Simulation summary

r2SCAN run on hexagonal Zr6PdTe2 (space group #189) finished: ε2^inter(0.5 eV) = 65, ε2^inter(0.75 eV) = 49, ε2^inter(1 eV) = 33, ε2^inter(1.25 eV) = 38, ε2^inter(1.5 eV) = 29, ε2^inter(2 eV) = 23
r²SCAN+rVV10 run on triclinic C4H10N4Na2O7 (space group #2) finished: elastic tensor component C44 = 20.0 GPa, elastic tensor component C55 = 7.5 GPa, elastic tensor component C66 = 8.7 GPa, elastic tensor component C14 = 3.1 GPa, elastic tensor component C15 = -1.5 GPa, elastic tensor component C16 = -1.1 GPa
r2SCAN run on orthorhombic CaPd6Pt6 (space group #71) finished: principal EFG component Vzz at the Ca site = 0.17 ×10²¹ V/m², calcium electric field gradient (EFG) asymmetry parameter = 0.25, magnitude of CQ(Ca) = 0.169 MHz, max. NQR freq. (Ca) = 0.036 MHz
r2SCAN run on monoclinic Y5S7 (space group #12) finished: average Y Bader charge = 1.98 e, average S Bader charge = -1.42 e
r2SCAN run on Y4Ir3 (space group R-3m) finished: ħω_p (intraband, unscreened) = 3.70 eV, minimum principal-axis bare plasma energy ħω_p,min = 3.55 eV, energy of the lowest-lying plasmon = 11.11 eV, negative of the ratio of the real to the imaginary part of the permittivity at 633 nm = 0.25, solar absorptance αs (opaque) = 45 %, VLT (10 nm film) = 30 %
r²SCAN+rVV10 run on K3Ac2BiSe6 (space group C2/m) finished: principal EFG component Vzz at the Bi site = -5.28 ×10²¹ V/m², bismuth electric field gradient (EFG) asymmetry parameter = 0.12, magnitude of CQ(Bi) = 53.8 MHz, max. NQR freq. (Bi) = 8.96 MHz, principal EFG component Vzz at the Ac site = 10.4 ×10²¹ V/m², actinium electric field gradient (EFG) asymmetry parameter = 0.04
r²SCAN+rVV10 run on Sr2BiH (space group P4/nmm) finished: splitting of the top two valence bands = 0.00 eV
HSE06 run on orthorhombic CrPuS3 (space group #62) finished: calculated smallest direct gap = 0.79 eV
r2SCAN run on CaMo2Si2C (space group P4/mmm) finished: (ρλ)_max (worst transport axis) = 36.9 ×10⁻¹⁶ Ω m²
r2SCAN run on cubic TiFeCoAl (space group #216) finished: modulus of elasticity in shear = 149 GPa, elastic modulus (E) = 361 GPa, Poisson's ratio (μ) = 0.21, D_calc = 6.59 g cm⁻³, bulk modulus −V(∂P/∂V) = 207 GPa, universal anisotropy index (5G_V/GR + KV/KR − 6) = 0.00
r2SCAN run on orthorhombic Ag5Au3 (space group #65) finished: number of 4d electrons per silver atom in filled states = 9.9, mean energy of the filled silver 4d states measured from the Fermi level = -4.66 eV, number of 5d electrons per gold atom in filled states = 9.8, mean energy of the filled gold 5d states measured from the Fermi level = -4.30 eV
r2SCAN run on cubic Ba3SrNi (space group #221) finished: ħω_p (intraband, unscreened) = 2.56 eV, energy of the lowest-lying plasmon = 5.35 eV, negative of the ratio of the real to the imaginary part of the permittivity at 633 nm = 0.42, solar absorptance αs (opaque) = 42 %, VLT (10 nm film) = 41 %, absorptive part ε2 of the interband dielectric function averaged from 800 to 2500 nm = 25
r²SCAN+rVV10 run on tetragonal AuSn3Te2 (space group #139) finished: Au-5d N(EF) per eV per Au atom = 0.076, Sn-5s N(EF) per eV per Sn atom = 0.090, Sn-5p N(EF) per eV per Sn atom = 0.37, Te-5s N(EF) per eV per Te atom = 0.020, Te-5p N(EF) per eV per Te atom = 0.24
r²SCAN+rVV10 shifted to the HSE06 gap run on Lu2NCl3 (space group C2/m) finished: direct absorption onset at α = 1 μm⁻¹ = 3.92 eV, calculated absorption onset relative to the band gap = 0.80 eV, direct absorption onset at α = 10 μm⁻¹ = 4.68 eV, direct absorption coefficient at 589 nm = 0.00 per μm, theoretical maximum power conversion efficiency of a 0.5 μm thick solar cell from direct absorption = 0.1 %
r2SCAN run on Ca2IrAl3 (space group P63/mmc) finished: N(EF) including spin-orbit coupling = 0.44 per eV per atom, SOC-corrected cohesive energy = 4.20 eV atom⁻¹
r2SCAN run on Sc2Co (space group C2/m) finished: ⟨V_Bader⟩(Sc) = 15.2 Å3, ⟨V_Bader⟩(Co) = 27.4 Å3
r²SCAN+rVV10 run on TaIrS4 (space group Pmn21) finished: calculated direct band gap deformation potential ∂Eg,dir/∂ln V = 1.58 eV, bulk modulus −V(∂P/∂V) = 35.2 GPa
HSE06 run on tetragonal Li2BaZrS4 (space group #121) finished: calculated smallest direct gap = 3.81 eV, calculated Eg (with SOC) = 3.60 eV
r²SCAN+U run on tetragonal Mg3MnO4 (space group #139) finished: me* in the ab plane = 0.35 mₑ, me*[001] = 0.36 mₑ
r2SCAN run on La2Au4GaSn3 (space group P-4m2) finished: number of 4s electrons per gallium atom in filled states = 1.4, mean energy of the filled gallium 4s states measured from the Fermi level = -6.21 eV, number of 4p electrons per gallium atom in filled states = 2.3, mean energy of the filled gallium 4p states measured from the Fermi level = -3.26 eV, number of 5s electrons per tin atom in filled states = 1.4, mean energy of the filled tin 5s states measured from the Fermi level = -7.86 eV
r²SCAN+rVV10 shifted to the HSE06 gap run on Rb3YPu2S6 (space group C2/m) finished: calculated absorption onset relative to the band gap = 0.05 eV, direct absorption onset at α = 10 μm⁻¹ = 3.43 eV, direct absorption coefficient at 589 nm = 0.00 per μm, theoretical maximum power conversion efficiency of a 0.5 μm thick solar cell from direct absorption = 7.9 %
r²SCAN+SOC run on K2CuTaS4 (space group Fddd) finished: energy separation of the spin-split valence bands = 0.00 meV, valence-band spin-splitting constant = 0.00 eV Å, conduction-band spin splitting Δc = 0.00 meV, k-linear conduction-band spin-splitting coefficient = 0.00 eV Å
r2SCAN run on orthorhombic MgRuP (space group #62) finished: shortest Ru–P bond length = 2.34 Å, shortest Mg–P bond length = 2.69 Å
r2SCAN run on La2TiRh3As4 (space group P-4m2) finished: ħω_p (intraband, unscreened) = 2.67 eV, minimum principal-axis bare plasma energy ħω_p,min = 0.69 eV, energy of the lowest-lying plasmon = 16.61 eV, solar absorptance αs (opaque) = 50 %, VLT (10 nm film) = 30 %, width of the hyperbolic region = 0.00 eV
r2SCAN run on RbK2PtO4 (space group I-4m2) finished: AFM ordering temperature (TN) = 4.7 K, molecular-field ordering temperature = 12 K, Weiss temperature = -34 K
r2SCAN run on triclinic K2PbCuF8 (space group #2) finished: magnetic moment per atom = 0.08 μB per atom
HSE06 run on rhombohedral Sr7CaPd2O12 (space group #155) finished: calculated band gap = 3.44 eV
r2SCAN run on tetragonal Ba2Pt3ZnSi4 (space group #115) finished: N(EF) including spin-orbit coupling = 0.44 per eV per atom
r2SCAN run on tetragonal MgNi3Al2 (space group #123) finished: Ni-3d N(EF) per eV per Ni atom = 0.57, Al-3p N(EF) per eV per Al atom = 0.27
r2SCAN run on MgSn2O3 (space group Pnma) finished: principal EFG component Vzz at the Mg site = 1.94 ×10²¹ V/m², magnesium electric field gradient (EFG) asymmetry parameter = 0.06, magnitude of CQ(Mg) = 9.32 MHz, max. NQR freq. (Mg) = 2.79 MHz
r2SCAN run on monoclinic Ba3Au2Si4 (space group #12) finished: V/N = 26.7 Å3/atom
r²SCAN+rVV10 run on monoclinic K2Y2ZrS6 (space group #12) finished: principal EFG component Vzz at the Zr site = -1.05 ×10²¹ V/m², zirconium electric field gradient (EFG) asymmetry parameter = 0.22, magnitude of CQ(Zr) = 4.49 MHz, max. NQR freq. (Zr) = 1.33 MHz